Simulation summary

| Crystal | Symmetry | Method | Remark | Electronic part of the thermal conductivity at room temperature derived from the electrical resistivity via the W–F law [W m-1 K-1] | Bulk/shear modulus ratio | v$_{l}$ [km s⁻¹] | Transverse speed of sound [km s⁻¹] | Mean sound speed [km s⁻¹] | Debye temperature [K] | Theoretical minimum κ$_{L}$ [W m-1 K-1] |
|---|---|---|---|---|---|---|---|---|---|---|
| TaW4Mo | P-3m1 | DFT-r2SCAN | metallic, and in good metals electrons carry most of the heat | 160 | 2.11 | 5.25 | 2.83 | 3.16 | 373 | 0.95 |